First-principles data

1. Mo(110) (clean surface), reaction MoOCl4 → MoOCl3* + Cl*, surface cell area 1.12 nm²: r2SCAN+rVV10 (remark: not checked against measurements) reaction energy from the separated reactants to the adsorbed products -7.10 eV
2. Li2AuIn (F-43m, #216), cell and coordinates from the r²SCAN meta-GGA: HSE06 + Boltzmann transport with a constant mean free path (remark: the same calculation in r2SCAN missed its lab check) effective carrier density derived from the magnitude of the averaged Hall coefficient at 295 K 9.80 ×10²² cm⁻³, Hall mobility at 295 K divided by the mean free path in nm 0.653 cm2/V·s
3. gas-phase reaction [Sn(OtBu)2]2 → 2 Sn(OtBu)2: ωB97M(2)//PBE0-D3(BJ) (remark: not checked against measurements) dissociation enthalpy at 298 K 168.4 kJ mol⁻¹
4. Si, Pt(i) defect, charge +1, spin 1/2, about C2h symmetry, nucleus: Pt with 6 Si at 2.38 to 2.43 Å, part of the defect, 2.38 Å from the atom with the most spin: r2SCAN on HSE06 geometries (remark: transition-metal guests' couplings missed their lab check; probably depends on the cell's size; much of the isotropic part may be the PAW potential's error; the orbital term is left out, and may be large; in a test radical the isotropic part was over 25% off the all-electron value) isotropic ¹⁹⁵Pt hyperfine coupling constant A_iso -168 MHz